Simulation summary

| crystal | symmetry | system | method | remark | result |
|---|---|---|---|---|---|
| a-Ga-Zn-O (cation ratio Ga:Zn = 2:1) | - | O atom (bonded to 2 Ga and 1 Zn at 1.82 to 1.98 Å) (the lower in coupling of 2 such), defect-free, quenched sample 3 | r2SCAN with semicore states | such values missed their lab check; a learned potential made the glass; the sign means little, as η is near 1 | ¹⁷O quadrupole coupling constant (C_Q) -4.19 MHz |
| the reaction SiH3CH3* → SiH2CH3* + H* on Si-terminated CoSi2(111) precovered with 4.0 (Cp) per nm² | - | 1.49 nm² cell | harmonic transition-state theory on RPBE//rev-vdW-DF2 | the layer has a lower arrangement that the search missed; the barrier may be too high, as the path starts above the reactants' lowest state; the saddle is mainly another motion than the bond's breaking | log10 of the reactive sticking coefficient at 300 °C, neglecting site blocking by the layer -22.6 |
| an O vacancy with 2 N in place of 2 O beside it near the interface of amorphous SiO2 on β-Ga2O3(-201) | - | 1.0 Å into the β-Ga2O3 from interface 1 | TASK | one site in one model; involves a charge at which two N have bonded as N2 or its anion; the defect moves or rebonds away from this site; includes a wider rearrangement of the stack; the same calculation in HSE06 missed its lab check | (+4/+1) CTL referenced to the VBM of β-Ga₂O₃ 1.40 eV |
| Si(100)-(2×1), with one OH and one H on each dimer, and every OH on the same side of the row | - | S atom (in COS; bonded to C) of reacted COS (inserted into a surface Si-Si bond), coverage 0.85 per nm² | r2SCAN on r2SCAN+rVV10 geometries | the surface is metastable, as it has a lower form; other products may be lower; less sure, as electrons probably drifted into a level that the hole pulls down | Bader atomic charge q(S) in the core-hole final state, hole charge counted -0.06 e; adsorbate Bader electron gain in the core-hole state (overstates charge transfer) 0.49 |
| amorphous In-Ga oxide (In:Ga = 2:1) | - | O atom (of a hydroxyl; neighbours Ga at 1.91 Å (which has 4 O), Ga at 1.95 Å (5 O); H at 1.016 Å; 1.02 Å from the defect) at interstitial H (charge +1; as a hydroxyl; nearest metals Ga at 2.3 Å, Ga at 2.5 Å, In at 2.7 Å, In at 3.1 Å and In at 3.3 Å), 1 eV broadening, energy scale calibrated to ZnO's measured peak | r2SCAN with half a core hole | such values missed their lab check; a learned potential made the glass; includes a lasting rearrangement of the glass | O K-edge onset energy (σ = 0.25 Mb) 533.78 eV; centroid energy of the O K-edge absorption spectrum between 528 and 548 eV 540.75 eV; O K-edge XANES peak energy (peak 1 of 2) 536.0 eV; photon energy of O K-edge absorption peak 2 of 2 541.1 eV |
| single-layer α-In₂Se₃-structured AlInTe₃ with atomic planes Te/Al/Te/In/Te from the bottom up | - | the polar form is the one with its fourfold metal below, in the reversed form with its fourfold metal above, on the polar form's lattice | r2SCAN+rVV10 | not checked against measurements | energy relative to the polar form 71.00 meV per 5-atom cell; electrostatic potential difference (top vacuum minus bottom vacuum) 1.179 V |
| bare h-La₂O₃(0001) | - | Cl atom (in Cl4Si2; bonded to Si; one of 2 alike) of reacted Si2Cl6 (split into Cl4Si2 (on La and O) and 2 × Cl (on La)), coverage 0.83 per nm² | PBEsol ΔSCF on r2SCAN+rVV10 geometries | its lab check passed, but had no case like this; other products may be lower; a little less sure, as it converged slowly | binding energy E_b of the chlorine 2p3/2 level with respect to the vacuum level of the surface without adsorbates (calibrated to one measured line) 204.16 eV |
| HfZrO4 | Pc | Co on Hf's site, polar orthorhombic phase, Hf and Zr in alternate (001) planes, charge -1, spin 2, about C1 symmetry, nucleus: O with 2 Zr at 2.09 to 2.22 Å, 1 Co at 2.22 Å and 1 Hf at 2.23 Å, 2.22 Å from the atom with the most spin | PBEsol on HSE06 geometries | - | isotropic ¹⁷O hyperfine constant A_iso -9.80 MHz; ¹⁷O anisotropic HFCC A_aniso (A∥ = A_iso + 2A_aniso) -4.34 MHz; ¹⁷O nuclear quadrupole coupling e²Qq/h -1.81 MHz; site spin magnetisation (Voronoi-cell integration) 0.109 electrons |
| gaseous LiCp | - | name: (cyclopentadienyl)lithium | G0W0@ωB97X-D3(BJ)//ωB97X-D3(BJ) | - | binding energy of the occupied level numbered 1 from the HOMO, degenerate sets counted once 8.1 eV |
| Ni2Si | Pnma | S migration by the interstitial mechanism, at the highest saddle for diffusion in three dimensions, S next to 5 Ni and 2 Si, host Ni displaced off the lattice sites | DFT-r2SCAN | - | energy ħω of the lower of the two S modes transverse to the diffusion path (frozen lattice) 52 meV; higher S vibrational frequency ħω normal to the jump path in a rigid host lattice 59 meV |
| a-In-Ga-O (cation ratio In:Ga = 1:1) | - | O atom (bonded to 3 Ga at 1.85 to 2.04 Å), defect-free, quenched sample 7 | r2SCAN with semicore states | such values missed their lab check; a learned potential made the glass | ¹⁷O quadrupole coupling constant (C_Q) 4.65 MHz |
| Ru on a Ni site at the Σ5 (310)[001] symmetric tilt grain boundary of CaF2-type NiSi₂ | - | one solute atom per 0.92 nm² | DFT-r2SCAN | not checked against measurements; the fracture surfaces are metastable; the cut leaves faces that lie above the crystal's plain ones | change in Griffith work of interfacial separation per solute atom (Rice-Wang, negative if embrittling), solute kept at the site where cleavage finds it 1.02 eV; change in the Griffith work of interfacial separation due to the solute (solute left at the site where cleavage finds it) 0.18 J/m²; free surface segregation energy E_seg (bulk NiSi₂ substitutional reference, solute not moved from its as-cleaved site, exothermic negative) 1.06 eV |
| amorphous Ga-Zn oxide (Ga:Zn = 5:1) | - | O atom (bonded to 3 Ga; 1.94 Å from the defect) at an O vacancy with one H 2.9 Å away (charge -1; as H on metal; the missing O was bonded to 3 Ga; the metals nearest to the vacant site are Ga at 1.6 Å, Ga at 1.6 Å, Ga at 2.1 Å, Ga at 3.4 Å and Ga at 3.4 Å) | HSE06 on r2SCAN geometries | such values missed their lab check; a learned potential made the glass; metals trap two of the electrons | ¹⁷O quadrupole coupling constant (C_Q) 4.10 MHz |
| intergranular diffusion of Bi along the Σ5 (310)[001] symmetrical tilt boundary in fcc Cu | - | - | DFT-PBEsol | the same calculation in r2SCAN missed its lab check | energy barrier for migration along [1-30] of the pair formed by Bi on a Cu site and a Cu vacancy 2.21 eV; E_m of the Bi interstitial/interstitialcy along [001] 1.58 eV; E_m of the Bi interstitial/interstitialcy along [1-30] 1.75 eV |
| splitting of surface-bound CH₃CH₂OH into surface-bound CH₃CHOH and H on the iridium (111) surface already carrying 1.9 cyclopentadienyl ligands per square nanometer | - | 1.61 nm² cell | optB88-vdW//rev-vdW-DF2 | the same calculation in rev-vdW-DF2 missed its lab check on clean surfaces' barriers; the layer has a lower arrangement that the search missed; any barrier to entering the layer is left out | energy of the activated complex relative to the reactant in the gas phase 0.04 eV |
| O_i close to the Si(001)–HfO₂ boundary | - | 0.6 Å into the Si from interface 2, the lower (001) face of Si against HfO2, bonded to 2 Si at charge +2, bonded to 2 Si at charge 0 | TASK | one site in one model; one charge is only metastable; the same calculation in HSE06 missed its lab check | (+1/0) charge transition level above the Si VBM -0.57 eV |